Computed values

- NbWTa2S6Se2 [No. 6]: LDA density of states N(E) averaged over approximately E_F ± 0.4 eV 0.536 states/eV per atom
- Na6HgSb [No. 187], Sn at the Sb position, 1 of 6 replaced: PBE+D3 density of states N(E) averaged over approximately E_F ± 0.4 eV 0.352 states/eV per atom
- Sr4Bi3 [No. 220], Ge at the Bi position, dopant: Ge, 16.7%: SCAN (remark: doubtful) density of states N(E) averaged over approximately E_F ± 0.4 eV 0.653 states/eV per atom
- NbWSe4 [No. 187]: vdW-DF-cx density of states N(E) averaged over approximately E_F ± 0.4 eV 0.412 states/eV per atom
- dhcp Al [No. 194], neutral N interstitial, 48-atom simulation cell: PBEsol density of states N(E) averaged over approximately E_F ± 0.4 eV 0.373 states/eV per atom
- Cu3Sn [No. 194]: PBE density of states N(E) averaged over approximately E_F ± 0.4 eV 0.259 states/eV per atom
- BaSn5 [No. 191], Ge at the Sn position (4-fold site), dopant: Ge, 20%: WC density of states N(E) averaged over approximately E_F ± 0.4 eV 0.472 states/eV per atom
- TiW4Ru5 [No. 123], Ta at the W position (site 1 of 2), dopant: Ta, 12.5%: r2SCAN density of states N(E) averaged over approximately E_F ± 0.4 eV 0.837 states/eV per atom
- TaNb2V3N6 [No. 157]: PBEsol density of states N(E) averaged over approximately E_F ± 0.4 eV 0.560 states/eV per atom, mixing enthalpy with respect to P3m1 NbVN2 and P3m1 TaVN2 -0.551 meV atom⁻¹
- C15 ZrMo2 [No. 227], W at the Mo position, 1 of 16 replaced: r2SCAN density of states N(E) averaged over approximately E_F ± 0.4 eV 0.540 states/eV per atom
- CrNbS4 [No. 187], Co at the Cr position, 1 of 4 replaced: optB86b-vdW (remark: doubtful: the cells may be in different spin or electronic states, so their differences needn't come from the stated change) density of states N(E) averaged over approximately E_F ± 0.4 eV 0.627 states/eV per atom, electron spin polarization in an energy window around E_F 17.74 %, M_tot per cell 2.912 μB, largest on-site spin moment 1.151 μB
- MnFe2Pt [Pmm2]: PBEsol density of states N(E) averaged over approximately E_F ± 0.4 eV 0.940 states/eV per atom, electron spin polarization in an energy window around E_F -21.98 %, largest on-site spin moment 3.353 μB
- Pd: PBE (remark: doubtful) density of states N(E) averaged over approximately E_F ± 0.4 eV 1.574 states/eV per atom
- GeSiCSn [No. 156], neutral vacant Sn site (site 2 of 3), 36-atom simulation cell: PBEsol density of states N(E) averaged over approximately E_F ± 0.4 eV 0.144 states/eV per atom
- WMoGeSi3 [No. 8], As at the Ge position, dopant: As, 25%: PW91 density of states N(E) averaged over approximately E_F ± 0.4 eV 0.185 states/eV per atom
- NbWS4 [No. 187], Ta at the W position, 1 of 4 replaced: r2SCAN+rVV10 (remark: doubtful) density of states N(E) averaged over approximately E_F ± 0.4 eV 0.449 states/eV per atom
- Ta2NbN3 [No. 25]: PBE (remark: doubtful) density of states N(E) averaged over approximately E_F ± 0.4 eV 0.116 states/eV per atom
- TaWSe4 [No. 187], Te at the Se position (next to 3 Ta), 1 of 16 replaced: LDA density of states N(E) averaged over approximately E_F ± 0.4 eV 0.371 states/eV per atom
- LaHg [P4/mmm], Cd substituting for Hg, under +3% of biaxial strain in the (001) plane, 25% Cd: AM05 density of states N(E) averaged over approximately E_F ± 0.4 eV 1.094 states/eV per atom
- 2H-TaS2 [No. 194], Bi at the S position, 1 of 16 replaced: optB88-vdW density of states N(E) averaged over approximately E_F ± 0.4 eV 0.575 states/eV per atom
- LaPdGa3 [No. 119]: LDA density of states N(E) averaged over approximately E_F ± 0.4 eV 0.432 states/eV per atom
- AlRhCo2 [No. 47], Ag at the Rh position, dopant: Ag, 25%: PBEsol density of states N(E) averaged over approximately E_F ± 0.4 eV 1.298 states/eV per atom, electron spin polarization in an energy window around E_F -44.92 %, M_tot per cell 10.19 μB, largest on-site spin moment 1.129 μB
- HfZr4Se10 [No. 166], neutral vacant Se site (site 5 of 5), 45-atom simulation cell: PBE density of states N(E) averaged over approximately E_F ± 0.4 eV 0.358 states/eV per atom
- CSi3 [No. 115]: PBE density of states N(E) averaged over approximately E_F ± 0.4 eV 0.126 states/eV per atom